Calculated properties

According to GGA-PBEsol, IrPt in Pmma, No. 51 has an atomic volume of 15 Å^3/atom.
According to TM, Pt2CuLi in Pmmm, No. 47 has an atomic volume of 13 Å^3/atom.
At the PET-MAD-S 1.6 (machine-learned potential) level, InAl2AsPSb in C2, No. 5 shows an atomic volume of 26 Å^3/atom.
According to HSE, TaWAu8 in Cmmm, No. 65 has an atomic volume of 17 Å^3/atom.
At the r2SCAN+D3(BJ)-ATM level, Ba4SbCl5 in Immm, No. 71 shows an atomic volume of 38 Å^3/atom.
At the MS-PBEl level, CaGeTe2 in P4/mmm, No. 123 shows an atomic volume of 30 Å^3/atom.
According to MACE-MPA-0 (machine-learned potential), MgZn3Se4 in Pm, No. 6 has an atomic volume of 25 Å^3/atom.
At the HSE12 level, MoPdNi4 in F-43m shows an atomic volume of 12 Å^3/atom.
According to HSE, InGa3AlN5 in R3m, No. 160 (biaxial ε_∥ = -1.6%, (0001) plane) has an atomic volume of 12 Å^3/atom.
At the rev-vdW-DF2 level, Ba4Pt in P2/m, No. 10 shows an atomic volume of 53 Å^3/atom.
At the vdW-DF-C09 level, LaAg2Au2 in Immm, No. 71 shows an atomic volume of 21 Å^3/atom.
According to GGA-PBEsol, spinel ZnIn2O4 has an atomic volume of 13 Å^3/atom.
According to SG4, Y4HfZrZn6 in C2/m, No. 12 has an atomic volume of 20 Å^3/atom.
According to PET-OMat-S (machine-learned potential), TaTi2Mo9 in Immm has an atomic volume of 16 Å^3/atom.
According to MACE-MPA-0 (machine-learned potential), Ba2RuAgC in P4/mmm has an atomic volume of 27 Å^3/atom.
At the GGA-PBEsol level, LaCuIn in P6_3/mmc, No. 194 shows an atomic volume of 23 Å^3/atom.